DFT results

| compound | space group | system | theory | result | measured |
|---|---|---|---|---|---|
| Pd₃Co | No. 166 | at 15 GPa | DFT (PBEsol) | density of states within about 0.2 eV of the Fermi level 1.034 states/eV per atom; mean Fermi velocity 3.693 10⁵ m/s; spin polarisation near the Fermi level -42.50 %; largest spin moment on one atom 1.954 μB; orbital moment of the most magnetic element 0.102 μB | Pd3Co (phase not stated) at ambient pressure: ordered moment 1.92 μB (for Co, neutron diffraction) |
| dizirconium silicide (Zr₂Si) | No. 140 | - | v2-sregTM | density of states within about 0.2 eV of the Fermi level 0.509 states/eV per atom | - |